Calculated properties

AsC$_2$Hf$_4$S in P-6m2 by PET-OMat-S (machine-learned potential) -> G$_{Hill}$ 112.5 GPa, VRH-averaged elastic modulus E 276.0 GPa, C$_{11}$ 289.6 GPa, C$_{12}$ 87.82 GPa, C$_{13}$ 114.9 GPa, C$_{33}$ 303.5 GPa
orthorhombic BeHgZn3Te5 in Imm2, no. 44 by PET-OMAD-S (machine-learned potential) -> G$_{Hill}$ 21.85 GPa, VRH-averaged elastic modulus E 57.06 GPa, Voigt-Reuss-Hill Poisson ratio ν$_{VRH}$ 0.306, v$_L$ (polycrystal) 3.552 km s⁻¹, aggregate shear-wave velocity V$_S$ 1.878 km s⁻¹, θ$_D$^el 205.9 K
Fe$_7$Si in I4/mmm by PET-OMat-S (machine-learned potential) -> G$_{Hill}$ 82.91 GPa, VRH-averaged elastic modulus E 211.3 GPa, C$_{11}$ 289.1 GPa, C$_{12}$ 47.61 GPa, C$_{13}$ 126.7 GPa, C$_{33}$ 223.6 GPa
LaLiMg$_2$ in Fm-3m by SevenNet-0 (machine-learned potential) -> G$_{Hill}$ 7.89 GPa, VRH-averaged elastic modulus E 21.77 GPa, C$_{11}$ 35.54 GPa, C$_{12}$ 27.12 GPa, C$_{44}$ 12.01 GPa, Voigt-Reuss-Hill Poisson ratio ν$_{VRH}$ 0.379
barium zinc tungstate in Fm-3m by DFT (PBEsol) -> G$_{Hill}$ 62.71 GPa, VRH-averaged elastic modulus E 164.2 GPa, C$_{11}$ 197.7 GPa, C$_{12}$ 116.1 GPa, C$_{44}$ 83.67 GPa
bismuth antimonide in R3m by DFT (PBEsol) -> G$_{Hill}$ 23.04 GPa, VRH-averaged elastic modulus E 58.42 GPa, C$_{11}$ 92.59 GPa, C$_{12}$ 26.28 GPa, C$_{13}$ 27.29 GPa, C$_{33}$ 48.36 GPa
TaTi3SiC2 in Cmcm by PET-MAD-S 1.6 (machine-learned potential) -> G$_{Hill}$ 116.1 GPa, VRH-averaged elastic modulus E 289.1 GPa, Voigt-Reuss-Hill Poisson ratio ν$_{VRH}$ 0.245, v$_L$ (polycrystal) 7.020 km s⁻¹, aggregate shear-wave velocity V$_S$ 4.079 km s⁻¹, θ$_D$^el 575.9 K
InSeF in C2/m by rev-vdW-DF2 -> G$_{Hill}$ 11.06 GPa, VRH-averaged elastic modulus E 29.26 GPa, Voigt-Reuss-Hill Poisson ratio ν$_{VRH}$ 0.322, m$_h$* (harmonic average over directions) 0.711 m0
RhBO3 in R-3c by PET-OMat-S (machine-learned potential) -> G$_{Hill}$ 109.3 GPa, VRH-averaged elastic modulus E 278.1 GPa, C$_{11}$ 416.2 GPa, C$_{12}$ 136.2 GPa, C$_{13}$ 137.7 GPa, C$_{33}$ 236.8 GPa
AlCu$_5$Hg$_2$ in I4/mmm by MACE-MPA-0 (machine-learned potential) -> G$_{Hill}$ 25.18 GPa, VRH-averaged elastic modulus E 69.86 GPa, C$_{11}$ 167.6 GPa, C$_{12}$ 45.11 GPa, C$_{13}$ 95.19 GPa, C$_{33}$ 121.8 GPa
CdCs$_2$F$_4$ in I4/mmm, fixed Cs$_2$MnF$_4$ cell by hybrid DFT (HSE06) -> G$_{Hill}$ 16.17 GPa, VRH-averaged elastic modulus E 43.85 GPa, C$_{11}$ 97.91 GPa, C$_{12}$ 33.84 GPa, C$_{13}$ 30.94 GPa, C$_{33}$ 73.57 GPa
Co$_2$MoNi in I-4m2 by SevenNet-l3i5 (machine-learned potential) -> G$_{Hill}$ 94.47 GPa, VRH-averaged elastic modulus E 254.2 GPa, C$_{11}$ 332.9 GPa, C$_{12}$ 256.9 GPa, C$_{13}$ 228.4 GPa, C$_{33}$ 372.8 GPa